Calculated properties

When neutral interstitial rhodium in La$_{6}$RuIr$_{2}$Rh (space group No. 146) (30-atom supercell, elemental reference states) is calculated with r2SCAN, the formation energy is -0.86 eV.

When neutral antisite aluminum on the platinum sublattice in CaPtPdAl$_{2}$ (space group No. 129) (40-atom supercell, elemental reference states) is calculated with r2SCAN, the formation energy is 2.58 eV.

When a neutral vacancy on the phosphorus sublattice in BaAg$_{6}$P$_{2}$ (space group No. 123) (36-atom supercell, elemental reference states) is calculated with PBEsol, the formation energy is 0.86 eV.

We ran PBEsol on a neutral vacancy on the aluminum sublattice (site 2 of 6) in Ru$_{3}$NiAl$_{6}$ (space group No. 38) (30-atom supercell, elemental reference states) and found that its formation energy is 2.27 eV.

We ran r2SCAN on a neutral vacancy on the indium sublattice (10-fold site) in In$_{5}$Al (space group No. 69) (24-atom supercell, In-rich conditions) (remark: doubtful) and found that its formation energy is 0.21 eV.

We ran PBEsol on a neutral Br vacancy in CsSrSbBr6 (space group P312) (27-atom cell, from the pure elements) and found that its formation energy is 2.60 eV.

We ran TM on a neutral vacancy on the phosphorus sublattice in Al$_{3}$N$_{2}$P (space group No. 119) (54-atom supercell, elemental reference states) (remark: doubtful: it includes the strain energy of another functional's geometry) and found that its formation energy is 0.80 eV.

We ran PBEsol on neutral antisite scandium on the indium sublattice in ScIn$_{2}$N$_{3}$ (space group No. 71) (30-atom supercell, elemental reference states) and found that its formation energy is -4.44 eV.